With r2SCAN, we obtain for InRuTh (C2/m) an average Bader volume of Th of 23.8 Å^3, an average Bader volume of Ru of 22.3 Å^3 and an average Bader volume of In of 23.6 Å^3. With r2SCAN, we obtain for La5Pt2 (C2/c) an average Bader volume of La of 30.2 Å^3 and an average Bader volume of Pt of 35.3 Å^3. Calculations on PtPd$_2$SrAs (P4/nmm) with r2SCAN yield an average Bader volume of Sr of 17.3 Å^3, an average Bader volume of Pd of 19.4 Å^3, an average Bader volume of Pt of 23.8 Å^3 and an average Bader volume of As of 17.9 Å^3. Calculations on NiMnO$_4$B (Pc) with r2SCAN+U yield an average Bader volume of Ni of 8.8 Å^3, an average Bader volume of Mn of 8.0 Å^3, an average Bader volume of B of 1.6 Å^3 and an average Bader volume of O of 12.1 Å^3. With r2SCAN, we obtain for Au$_4$NiMg$_3$ (P4/mmm) an average Bader volume of Mg of 5.6 Å^3, an average Bader volume of Ni of 11.7 Å^3 and an average Bader volume of Au of 25.9 Å^3. With r2SCAN, we obtain for Heusler InNi$_2$Mg an average Bader volume of Mg of 5.3 Å^3, an average Bader volume of Ni of 16.8 Å^3 and an average Bader volume of In of 18.4 Å^3. With r2SCAN, we obtain for TiGaAl (I41/amd) an average Bader volume of Ti of 11.8 Å^3, an average Bader volume of Ga of 18.4 Å^3 and an average Bader volume of Al of 16.5 Å^3. With r2SCAN, we obtain for Y$_4$TeS$_3$ (P6$_3$/mmc) an average Bader volume of Y of 15.8 Å^3, an average Bader volume of Te of 38.0 Å^3 and an average Bader volume of S of 27.5 Å^3. Calculations on FeIr3 (Imm2) with r2SCAN yield an average Bader volume of Fe of 9.5 Å^3 and an average Bader volume of Ir of 15.3 Å^3. Calculations on La$_5$B$_4$N$_9$ (Pbcm) with r2SCAN yield an average Bader volume of La of 18.9 Å^3, an average Bader volume of B of 2.1 Å^3 and an average Bader volume of N of 15.1 Å^3. Calculations on AgHgAsS3 (Cc) with r2SCAN yield an average Bader volume of Ag of 21.0 Å^3, an average Bader volume of Hg of 23.6 Å^3, an average Bader volume of As of 19.2 Å^3 and an average Bader volume of S of 24.1 Å^3. Calculations on IrMg$_4$La (Pmma) with r2SCAN yield an average Bader volume of La of 28.8 Å^3, an average Bader volume of Mg of 14.0 Å^3 and an average Bader volume of Ir of 55.1 Å^3. With r2SCAN, we obtain for ZnAuCu$_2$ (Pmm2) an average Bader volume of Cu of 11.9 Å^3, an average Bader volume of Au of 18.8 Å^3 and an average Bader volume of Zn of 11.6 Å^3. With r2SCAN, we obtain for RbSO4F (P-1, #2) an average Bader volume of Rb of 25.8 Å^3, an average Bader volume of S of 3.8 Å^3, an average Bader volume of O of 16.2 Å^3 and an average Bader volume of F of 13.7 Å^3. With r2SCAN, we obtain for Al$_2$MnTi$_6$ (P-62m) an average Bader volume of Ti of 13.3 Å^3, an average Bader volume of Mn of 21.6 Å^3 and an average Bader volume of Al of 23.5 Å^3. Calculations on C$_{30}$H$_{32}$N$_2$ (P-1) with r2SCAN+rVV10 yield an average Bader volume of C of 10.5 Å^3, an average Bader volume of H of 6.9 Å^3 and an average Bader volume of N of 11.3 Å^3.